When TlRuO3 (space group Pm-3m) is calculated with r2SCAN, the calculated band gap is 0.00 eV.

When TlO (space group R$\bar{3}$m) is calculated with r2SCAN, the density is 11.01 g/cm³, the energy above competing phases is 39 meV/atom and the cohesive energy is 3.17 eV/atom.